DFT results

With GGA-PBEsol, we obtain for Hf2Al3NbC6 [C2] a mean density of states in a window of roughly ±0.4 eV centred on E_F of 0.409 states/eV per atom.
Calculations on the Sn_Ni defect in vaesite (NiS₂) (25% Sn substitution) with WC yield a mean density of states in a window of roughly ±0.4 eV centred on E_F of 0.682 states/eV per atom.